Computed values

At the r²SCAN+rVV10 level, the reaction O-AlMe2* + H2O → O-AlMe(OH)* + CH4 (co-reactant's ligand exchange; following O-H* + AlMe3 → O-AlMe2* + CH4; the grafted Al is bonded to one O and one OH of the surface) on α-cristobalite SiO2(101) with 4.9 single silanols per nm² (1.63 nm² cell) (remark: not checked against measurements; includes a rearrangement after desorption) shows a desorption energy of the gaseous product of -0.32 eV.
At the rev-vdW-DF2//r²SCAN+rVV10 level, the ligand transfer F* + AlCl(CH3)2 → CH3* + AlFCl(CH3), which hands CH3 to a top Ga atom (originally bonded to 3 F and 2 O; already with 1 CH3 in place of as many F) on fluorinated β-Ga2O3(010), with 11.6 F per nm² (1.37 nm² cell) (remark: not checked against measurements; includes a rearrangement after desorption; the ligand ends on another atom; the surface is metastable, as it has a lower form) shows a desorption energy of the gaseous product of -0.76 eV.
According to RPBE//r²SCAN+rVV10, the etch step *RuO2 + *Cl → RuO2Cl(g) (the Ru is an adatom, and takes Cl from the terrace) on Ru(0001) with its terrace covered by 1.0 Cl per nm² (1.01 nm² surface cell) (remark: not checked against measurements; a structure isn't fully relaxed; its electronic state is in doubt; the open-shell product is less sure) has a desorption energy of the gaseous product of 2.45 eV.
According to r²SCAN+rVV10, the reaction CH3* + H* → CH4(g) (recombinative desorption) at two neighbouring top atoms (Ga-CH3 and Ga-H) on otherwise hydrogen-terminated GaN(0001) surface with one substitutional magnesium atom on the nearest same-sublattice top-layer site not bonded to the reaction site (0.75 ML H coverage, 1.05 nm² surface cell) (remark: not checked against measurements; the surface rearranged as it relaxed) has a desorption energy of the gaseous product of 0.32 eV.
According to r²SCAN+rVV10, the etch step *Al + *OH + HBr(g) → *Al-Br + H2O(g) (HBr turning OH into H2O) on amorphous Al2O3 with an OH coverage of 7.2 nm⁻² (1.11 nm² surface cell) (remark: not checked against measurements; a better way to the gas may need less; one patch of a glass that a learned potential made; other bonds change too; the surface is metastable, as it has a lower form) has a desorption energy of the gaseous product of 0.55 eV.
According to r²SCAN+rVV10, the reaction N-H* + Hf(NEt2)4 → N-Hf(NEt2)3* + HNEt2 (first ligand exchange) on β-phase Si3N4(0001) with surface group densities of 6.0 nm⁻² (NH2) and 6.0 nm⁻² (NH) (1.50 nm² surface cell) (remark: not checked against measurements; includes a rearrangement after desorption) has a desorption energy of the gaseous product of -0.56 eV.
At the RPBE//r²SCAN+rVV10 level, the etch step (*Si)SiCl3 + Cl(g) → *Si• + SiCl4(g) (Cl• breaking the last Si-Si back bond; once the site has reacted with 2 Cl2) on Si0.5Ge0.5(100)-(2×1), with one Cl on each dimer atom (1.22 nm² cell) (remark: not checked against measurements; includes the strain of a crowded layer; one random arrangement of the alloy; other bonds change too) shows a desorption energy of the gaseous product of -0.19 eV.
At the r²SCAN+rVV10 level, the etch step (*Ge)SiCl3 + Cl(g) → *Ge• + SiCl4(g) (Cl• breaking the last Si-Ge back bond, from the Si side; once the site has reacted with 2 Cl2; Ge in place of three of the site's Si neighbours) on Si(100)-(2×1), with one Cl on each dimer atom (1.18 nm² cell) (remark: not checked against measurements; includes the strain of a crowded layer; other bonds change too) shows a desorption energy of the gaseous product of 0.32 eV.
According to RPBE//r²SCAN+rVV10, the ligand transfer F* + Si(CH3)3(NMe2) → NMe2* + SiF(CH3)3, which hands NMe2 to a top Zn atom (originally bonded to 4 F and 1 O) on fluorinated wurtzite ZnO(10-10) with 11.9 F/nm² (1.34 nm² surface cell) (remark: not checked against measurements; includes a rearrangement after desorption; its electronic state is in doubt; the path was followed in a higher electronic state; the surface is metastable, as it has a lower form) has a desorption energy of the gaseous product of -1.48 eV.
According to RPBE//r²SCAN+rVV10, the etch step *RhF + *F → RhF2(g) (the Rh is an adatom, and takes F from the terrace) on Rh(111) with 9.1 F per nm² on its terrace (0.99 nm² cell) (remark: not checked against measurements; its electronic state is in doubt; r2SCAN+rVV10's magnetism here may be an artefact; the open-shell product is less sure) has a desorption energy of the gaseous product of 0.85 eV and a desorption energy of the gaseous product (from its lowest adsorbed form found) of 1.07 eV.
According to r²SCAN+rVV10, the etch step *MoBr + *Br → MoBr2(g) (the Mo is an adatom, and takes Br from the terrace) on Mo(110) with its terrace covered by 0.9 Br per nm² (1.12 nm² surface cell) (remark: not checked against measurements; the open-shell product is less sure) has a desorption energy of the gaseous product (from its lowest adsorbed form found) of 5.92 eV.
According to r²SCAN+rVV10, the etch step *Ga + *AsH + HF(g) + HF(g) → *Ga-F + *AsH-H + HF(g) (HF splitting its H-F bond over Ga and AsH, with a second HF as the proton's relay) on GaAs(110), with one OH on each top Ga and one H on each top As (1.35 nm² cell) (remark: not checked against measurements; a better way to the gas may need less; the surface is metastable, as it has a lower form) has a desorption energy of the gaseous product of 0.55 eV.
According to HSE06-D3(BJ)//r²SCAN+rVV10, the reaction O-H* + Hf(NEtMe)4 → O-Hf(NEtMe)3* + HNEtMe (first ligand exchange) on hydroxylated m-HfO2(-111) with 2.3 terminal and 2.3 bridging OH groups per nm² (1.31 nm² surface cell) (remark: not checked against measurements; includes a rearrangement after desorption) has a desorption energy of the gaseous product of -0.12 eV.
According to r²SCAN+rVV10, the etch step *CoCl + *Cl → CoCl2(g) (the Co is an adatom, and takes Cl from the terrace) on Co(0001) with its terrace covered by 7.1 Cl per nm² (0.84 nm² surface cell) (remark: not checked against measurements; the open-shell product is less sure; the product is barely a minimum) has a desorption energy of the gaseous product of 2.31 eV.
According to rev-vdW-DF2//r²SCAN+rVV10, the etch step *TaCl3 + *Cl → TaCl4(g) (the Ta is an adatom, and takes Cl from the terrace) on Ta(110) with 4.9 Cl per nm² on its terrace (1.23 nm² cell) (remark: not checked against measurements; the open-shell product is less sure; the product is barely a minimum) has a desorption energy of the gaseous product of 3.94 eV.
At the HSE06-D3(BJ)//r²SCAN+rVV10 level, the ligand transfer F* + Hacac → acac* + HF, which hands acac to a top Al atom (originally bonded to 4 F and 2 O) on amorphous AlOF (1.39 nm² cell) (remark: not checked against measurements; includes a rearrangement after desorption; one site of one small amorphous model; other bonds change too; the product has a lower form; the starting site has a lower form) shows a desorption energy of the gaseous product of -0.47 eV.
According to r²SCAN+rVV10, the etch step *NH2 + *NH → *N + NH3(g) (NH3 forming from NH2 and a neighbouring NH; once the site has reacted with 3 HCl) on unpassivated AlN(10-10) surface (0.93 nm² surface cell) (remark: not checked against measurements; a better way to the gas may need less) has a desorption energy of the gaseous product of 1.65 eV.
According to HSE06-D3(BJ)//r²SCAN+rVV10 with a CCSD(T) cluster correction, the reaction O-H* + MoO2Cl2 → O-MoO2Cl* + HCl (first ligand exchange) on Ge(100) (2×1) dimer surface, one OH and one H per dimer, OH on the same-side atom of successive dimers (1.28 nm² surface cell) (remark: not checked against measurements) has a desorption energy of the gaseous product of 0.23 eV.
At the RPBE//r²SCAN+rVV10 level, the ligand transfer F* + SiCl(CH3)3 → Cl* + SiF(CH3)3, which hands Cl to a top La atom (originally bonded to 9 F) on LaF3(0001) (1.33 nm² cell) (remark: not checked against measurements; includes a rearrangement after desorption) shows a desorption energy of the gaseous product of -1.31 eV.
At the r²SCAN+rVV10 level, the reaction O-Hf(C5H5)(NMe2)2* + H2O → O-Hf(C5H5)(NMe2)(OH)* + HNMe2 (co-reactant's ligand exchange; following O-H* + HfCp(NMe2)3 → O-Hf(C5H5)(NMe2)2* + HNMe2; the grafted Hf is bonded to one O and one OH of the surface) on hydroxylated hexagonal La2O3(0001) (10.0 OH nm⁻²) (1.20 nm² surface cell) (remark: not checked against measurements; includes a rearrangement after desorption; other bonds change too) shows a desorption energy of the gaseous product of -0.71 eV.
According to r²SCAN+rVV10, the etch step *AlCl + *Cl → AlCl2(g) (the Al is an adatom, and takes Cl from the terrace) on Al(111) with 5.4 Cl per nm² on its terrace (1.10 nm² cell) (remark: not checked against measurements; the open-shell product is less sure) has a desorption energy of the gaseous product of 2.21 eV.
At the r²SCAN+rVV10 level, the etch step *NiCl + *Cl → NiCl2(g) (the Ni is an adatom, and takes Cl from the terrace) on NiAl(110) with 6.5 Cl per nm² on the terrace (0.92 nm² surface cell) (remark: not checked against measurements; a structure isn't fully relaxed; the open-shell product is less sure) shows a desorption energy of the gaseous product of 2.63 eV and a desorption energy of the gaseous product (from its lowest adsorbed form found) of 2.93 eV.
According to ωB97M-V//r²SCAN+rVV10, the reaction NH3(g) + CH3* → NH2* + CH4(g) (exchange with a surface group; the molecule's H atom bonds to the surface group's C atom, and the rest of the molecule stays on the surface) at a surface Ga atom on Al0.25Ga0.75N(0001) with co-adsorbed H on surrounding sites (H on 3 of every 4 surface atoms, including a neighbouring Ga, 1.04 nm² slab cell) (remark: not checked against measurements; includes a rearrangement after desorption; one random arrangement of the alloy) has a desorption energy of the gaseous product of -0.04 eV.
According to HSE06-D3(BJ)//r²SCAN+rVV10, the reaction H* + H* → H2(g) (recombinative desorption) at neighbouring atoms of two dimers in one row (Si-H and Si-H) on H-covered Si(001)-2×1, with one Ga atom just under the site (2.36 nm² cell) (remark: not checked against measurements) has a desorption energy of the gaseous product of 0.08 eV.